Computed values

formula	symmetry	functional	C_abs/V of a small sphere in water (400–700 nm) [μm²/μm³]	C_abs/V of a small sphere in water (700–1350 nm) [μm²/μm³]
Cs2Au3Tl	Pmma	DFT (r2SCAN)	22	6.3
orthorhombic Al4Cu2Sc5	Pbam	DFT (r2SCAN)	17	5.2
orthorhombic Zn6Ni6Mg	Immm	DFT (r2SCAN)	20	3.7
orthorhombic Al8Cu2Co3	Cmmm	DFT (r2SCAN)	18	6.0
trigonal Au2Ag3Ca4	P-3m1	DFT (r2SCAN)	38	4.7
cubic PtNiZrMg	F-43m	DFT (r2SCAN)	18	7.9
ScZnAl	P-6m2	DFT (r2SCAN)	18	6.2
monoclinic Sn4Cu2La3	C2/m	DFT (r2SCAN)	15	5.1